DFT results

Q: What does HSE06 ΔSCF on r²SCAN+rVV10 geometries give for a surface O atom (bonded to 3 Al, and to Zn of the adsorbate; 2.7 Å below the adsorbate-free surface's top heavy atom; one of 2 alike) beside reacted ZnEt2 (split into C2H5Zn (on O) and C2H5 (on Al)) on amorphous Al$_{2}$O$_{3}$ with 7.2 OH groups/nm² (adsorption density 0.45 nm⁻²) (remark: its lab check passed, but had no case like this; one small patch, and a learned potential made the glass; the surface is metastable, as it has a lower form; other products may be lower)?
A: The core-level O 1s binding energy (from the vacuum level of the adsorbate-free surface, calibrated to one measured line) is 535.92 eV and the core-level O 1s binding-energy shift (relative to the substrate's own line) is -0.08 eV.

Task: estimate the HSE06 ΔSCF on r²SCAN+rVV10 geometries result for a surface O atom (bonded to Si, and to Si of the adsorbate; 0.4 Å below the adsorbate-free surface's top heavy atom) beside the adsorbed product of the step O-SiH(NMe2)2* + H2O → O-SiH(NMe2)(OH)* + HNMe2 (earlier: SiH(NMe2)3 binds at O-H and loses NMe2 as HNMe2) on amorphous SiO$_{2}$ with 4.1 OH groups/nm² (adsorption density 0.69 nm⁻²) (remark: its lab check passed, but had no case like this; one small patch, and a learned potential made the glass; the surface is metastable, as it has a lower form; the product may have lower forms).
Answer: core-level O 1s binding energy (from the vacuum level of the adsorbate-free surface, calibrated to one measured line) 537.89 eV and core-level O 1s binding-energy shift (relative to the substrate's own line) -0.28 eV

Task: estimate the r²SCAN ΔSCF on r²SCAN+rVV10 geometries result for a surface O atom (bonded to 4 Hf; 2.2 Å below the surface's top heavy atom) of bare a-HfO$_{2}$ surface (remark: its lab check passed, but had no case like this; one small patch, and a learned potential made the glass).
Answer: core-level O 1s binding energy (from the vacuum level, calibrated to one measured line) 536.06 eV, core-level O 1s binding-energy shift (relative to the substrate's own line) 0.45 eV, initial-state part of the O 1s shift (relative to the substrate's own line) 0.42 eV and final-state (screening) part of the O 1s shift (relative to the substrate's own line) 0.03 eV

Q: What does r²SCAN ΔSCF on r²SCAN+rVV10 geometries give for an O atom (bonded to C, and to 3 Mo of the surface) of intact adsorbed tBuCOOH on bare Mo(110) (coverage 0.89 per nm²) (remark: its lab check passed, but had no case like this)?
A: The core-level O 1s binding energy (from the Fermi level, calibrated to one measured line) is 531.80 eV.

Q: What does HSE06 ΔSCF on r²SCAN+rVV10 geometries give for a surface O atom (bonded to H and Ga, and to Ga of the adsorbate; 0.3 Å below the adsorbate-free surface's top heavy atom) beside the adsorbed product of the step O-H* + O-GaMe2* → (O)2GaMe* + CH4 (earlier: GaMe3 binds at O-H and loses Me as CH4) on amorphous InGaZnO$_{4}$ with 6.9 OH groups/nm² (adsorption density 0.86 nm⁻²) (remark: its lab check passed, but had no case like this; one small patch, and a learned potential made the glass; the surface is metastable, as it has a lower form; the product may have lower forms)?
A: The core-level O 1s binding energy (from the vacuum level of the adsorbate-free surface, calibrated to one measured line) is 537.74 eV and the core-level O 1s binding-energy shift (relative to the substrate's own line) is 3.20 eV.

Q: What does PBEsol ΔSCF on r²SCAN+rVV10 geometries give for an O atom (bonded to C, and to Ru of the surface) of intact adsorbed CF3COOH on Ru(0001) with a quarter monolayer of atomic oxygen adsorbed at hcp hollows in a (2×2) arrangement (adsorption density 0.99 nm⁻²) (remark: its lab check passed, but had no case like this)?
A: The core-level O 1s binding energy (from the Fermi level, calibrated to one measured line) is 532.33 eV.

Task: estimate the PBEsol ΔSCF on r²SCAN+rVV10 geometries result for an O atom (in Cl3MoO; bonded to Mo, and to Cu of the surface) of reacted MoOCl4 (split into Cl3MoO (on Cu) and Cl (on Cu)) on bare Cu(111) (coverage 1.14 per nm²) (remark: its lab check passed, but had no case like this; other products may be lower).
Answer: core-level O 1s binding energy (from the Fermi level, calibrated to one measured line) 530.82 eV

Task: estimate the PBEsol ΔSCF on r²SCAN+rVV10 geometries result for an O atom (bonded to C; O-C 1.17 Å; one of 3 alike) of intact adsorbed Mo(CO)6 on uncovered (111) face of iridium (adsorption density 0.98 nm⁻²) (remark: its lab check passed, but had no case like this; at best metastable, as a reacted form is lower).
Answer: core-level O 1s binding energy (from the Fermi level, calibrated to one measured line) 531.21 eV